| Compound | Case | Method | Remark | ¹⁷O isotropic hyperfine coupling constant [MHz] | Principal ¹⁷O HFCC (smallest in magnitude) [MHz] | Principal ¹⁷O hyperfine coupling constant of intermediate magnitude [MHz] | ¹⁷O hyperfine tensor eigenvalue of greatest magnitude [MHz] |
|---|---|---|---|---|---|---|---|
| amorphous InGaZnO4 | O atom (neighbours Ga at 1.95 Å (which has 4 O), In at 2.12 Å (4 O), In at 2.18 Å (5 O), In at 2.41 Å (4 O); 2.93 Å from the defect) at an O vacancy (charge +1; the missing O was bonded to 2 In and 1 Ga; nearest metals In at 2.1 Å, In at 2.2 Å, Ga at 3.0 Å, In at 3.2 Å and Ga at 3.5 Å) | HSE06 on r2SCAN geometries | not checked against measurements; a learned potential made the glass; it may ionize in a larger cell; this form is never the stable one in HSE06 | -155 | -140 | -141 | -185 |